At the DFT (r2SCAN) level, PdIrSr₂N (space group P4/mmm) shows a modulus of the iridium nuclear quadrupole coupling e²Qq/h of 1246 MHz and a highest Ir NQR frequency of 623 MHz.
According to r2SCAN+rVV10, AuAgBaTe₂ (space group Cmme) has a V_zz at the Au nucleus of -35.8 ×10²¹ V/m², a η of the EFG at Au of 0.51, a modulus of the gold nuclear quadrupole coupling e²Qq/h of 473 MHz and a highest Au NQR frequency of 247 MHz.
According to r2SCAN+SOC, Ir₂Rh₅Ni₂ (space group P-1) has a magnetic anisotropy constant K of 2.28 MJ/m³, a MAE of 0.85 meV per magnetic atom, a μ₀H_a of 22 T, a dimensionless magnetic hardness (κ) of 6.48 and a BH_max limit of 14 kJ/m³.
According to r2SCAN with HSE06 band edges, substitutional chlorine on the oxygen site in scheelite-type CaSeO₄ (Δμ from equilibrium with the host's decomposition products) has a defect formation energy at the valence band maximum (q = +1) of 0.46 eV.
According to DFT (r2SCAN), Au₂IrRuLa₆ (space group P2₁/c) has a V_zz at the Ir nucleus of 10.2 ×10²¹ V/m² and a η of the EFG at Ir of 0.59.
According to HSE06+SOC, Al₄GaSb₅ (space group Imm2) has a thermoelectric power of the undoped crystal parallel to the a axis at 600 K of -442 μV/K, an intrinsic S_bb(600 K) of 71 μV/K, an intrinsic S_bb(900 K) of 13 μV/K and a thermoelectric power of the undoped crystal parallel to the c axis at 600 K of -186 μV/K.
According to hybrid DFT (HSE06), VRuSe₄ (space group P1) has a theoretical smallest direct gap of 0.48 eV.
At the GW (G₀W₀@r2SCAN) level, Ga₂CuAgSe₄ (space group I-4) shows a theoretical band gap E_g of 1.4 eV.
According to DFT (r2SCAN), CuSrGe (space group P-6m2) has a light transmittance τ_v of a 10 nm layer of 38 %.
At the HSE06+SOC level, p-type conduction in orthorhombic antiperovskite Sr₃SiO shows a S at carrier concentration 1e+21 cm⁻³ and T = 600 K of 51 μV/K.
At the hybrid DFT (HSE06) level, an aluminum–carbon defect pair (Al_Si–C_O) in α-quartz SiO₂ (space group P3₂21) (remark: Al_Si–C_O(-1) is lower with its parts further apart) shows a (-1/-2) thermodynamic transition level above the valence band edge of 6.08 eV and a (-1/-2) thermodynamic transition level below the conduction band edge of 1.73 eV.
At the r2SCAN+rVV10 level, ZnY₄PTe₂ (space group P2/m) shows a first-neighbor distance r(Y–P) of 2.82 Å, a first-neighbor distance r(Y–Zn) of 2.88 Å and a first-neighbor distance r(Y–Te) of 3.07 Å.
At the DFT (r2SCAN) level, the 197Au Mössbauer spectrum of CeAuSn (space group P63mc) shows a Mössbauer quadrupole splitting of gold of 1.04 mm/s, a V_zz at the Au nucleus of 9.78 ×10²¹ V/m² and a η of the EFG at Au of 0.00.
According to DFT (r2SCAN), CuFeHfSc (space group P4mm) has a mean spins by Hirshfeld partitioning (Fe) of 1.31 μB.
According to DFT (r2SCAN), MoWPuNaO₈ (space group I-4) has a heat of formation of -2.6 eV atom⁻¹.
At the r2SCAN+rVV10 shifted to the HSE06 gap level, RbInBiH (space group R3m) shows a photon energy at which the direct absorption coefficient reaches 10 μm⁻¹ of 1.87 eV.
According to DFT (r2SCAN), SrZn (space group Cmcm) has a ρλ along the worst axis of 59.8 ×10⁻¹⁶ Ω m².
At the r2SCAN+rVV10 level, HgTl₃K₃Br₈ (space group R-3m) shows a V_zz at the Hg nucleus of -0.33 ×10²¹ V/m², a η of the EFG at Hg of 0.00, a modulus of the mercury nuclear quadrupole coupling e²Qq/h of 3.11 MHz and a highest Hg NQR frequency of 1.55 MHz.
According to r2SCAN+SOC, Sc2CoPtC (space group P4/mmm) has a magnetic anisotropy constant K of -2.87 MJ/m³ and a MAE of -1.3 meV per magnetic atom.
According to r2SCAN+SOC, Fe₂CuS₄ (space group R3m) has a magnetic anisotropy constant K of 0.18 MJ/m³ and a MAE of 0.063 meV per magnetic atom.
According to r2SCAN+rVV10, BiCa (space group P6₃/mmc) has a light transmittance τ_v of a 10 nm layer of 59 %.
At the DFT (r2SCAN) level, RuAsO₄ (space group I4₁md) shows a min. magnon speed of 4.6 km/s.
At the DFT (r2SCAN) level, an interstitial silver atom in O₀.₆₆₆₇Sn₀.₃₃₃₃ glass (site-averaged) (remark: the same calculation in HSE06 failed its lab check; a learned potential made the glass) shows a (+3/+2) thermodynamic transition level above the valence band edge of 0.37 eV and a (+3/+1) thermodynamic transition level above the valence band edge of 0.44 eV.
At the DFT (r2SCAN) level, Pt₂IrSb₆ (space group P-31m) shows a V_zz at the Ir nucleus of -11.8 ×10²¹ V/m², a η of the EFG at Ir of 0.00, a modulus of the iridium nuclear quadrupole coupling e²Qq/h of 233 MHz, a highest Ir NQR frequency of 117 MHz, a V_zz at the Pt nucleus of 6.05 ×10²¹ V/m² and a η of the EFG at Pt of 0.00.
At the DFT (r2SCAN) level, Mn₂Cs₃O₄ (space group P2₁/c) shows a bandwidth of spin-wave excitations of 60 meV.
At the DFT (r2SCAN) level, substitutional calcium on the hafnium site in O₀.₆₆₆₇Hf₀.₃₃₃₃ glass (site-averaged) (remark: the same calculation in HSE06 failed its lab check; a learned potential made the glass) shows a (0/-1) thermodynamic transition level above the valence band edge of 1.25 eV, a (-1/-2) thermodynamic transition level above the valence band edge of 0.42 eV and a (0/-2) thermodynamic transition level above the valence band edge of 0.84 eV.
At the HSE06+SOC level, p-type conduction in ZnCu₂SiSe₂S₂ (space group Fmm2) shows a largest ratio of power factor to scattering time at 300 K of 18 ×10¹⁰ W/(m K² s), a largest ratio of power factor to scattering time at 600 K of 47 ×10¹⁰ W/(m K² s) and a largest ratio of power factor to scattering time at 900 K of 72 ×10¹⁰ W/(m K² s).
At the hybrid DFT (HSE06) level, a tantalum–vacancy defect pair (Ta_Zr–Va_O) in monoclinic ZrO₂ shows a metastable (-1/-2) thermodynamic transition level below the conduction band edge of 0.08 eV and a metastable (-2/-3) thermodynamic transition level below the conduction band edge of 0.09 eV.
At the DFT (r2SCAN) level, La3Zn2 (space group I4/mmm) shows a η of the EFG at Zn of 0.00.
According to r2SCAN+rVV10, I41md NbP(001) on Fm-3m PbTe(100) has an interface dipole of 0.06 eV.
At the r2SCAN+rVV10 level, PuHgBa₂S₅ (space group Cc) shows a normalized first moment of the occupied Pu 5f projected density of states about the VBM of -1.48 eV, a number of electrons in occupied 3p states per S atom of 4.9 and a normalized first moment of the occupied S 3p projected density of states about the VBM of -1.89 eV.
At the r2SCAN+SOC level, AuPd₆V (space group P4/mmm) shows an orbital contribution to the V magnetic moment with spins oriented along the c axis of 0.012 μB and a m_orb(V) for M ∥ a of 0.006 μB.